Simulation summary

GGA-PBEsol predicts that Ca2Mg4TeS5 (C2/m) (remark: doubtful) has an electron effective mass of 0.45 mₑ. r²SCAN gives BaTiAs2O8 (P-3, No. 147) (remark: doubtful) an electron effective mass of 2.61 mₑ. GGA-PBEsol predicts that Y2GeO5 (Cmc21) has an electron effective mass of 0.53 mₑ. PBEsol+U gives LiSc2O3H (Immm, No. 71) an electron effective mass of 0.70 mₑ. r2SCAN+rVV10 predicts that ordered Mg1.5Zn0.5SnO3 (Pm, No. 6) has an electron effective mass of 0.52 mₑ. r2SCAN+D3(BJ) predicts that ZnTiO3 (Cmc21) (remark: doubtful) has an electron effective mass of 2.23 mₑ. r2SCAN+D3(BJ) gives Sc2AsPS8 (P1, No. 1) an electron effective mass of 0.89 mₑ. GGA-PBEsol predicts that MgZn5O6 (P31m) has an electron effective mass of 0.19 mₑ.